Computed values

We ran r2SCANh on zinc-blende titanium monocarbide (space group F-43m, #216) and found that its computed band gap is 1.14 eV.
We ran r²SCAN on PbLi$_2$GeSe$_4$ (space group I-4, #82) (remark: doubtful: it includes the strain energy of another functional's geometry) and found that its energy of formation is -0.76 eV/atom.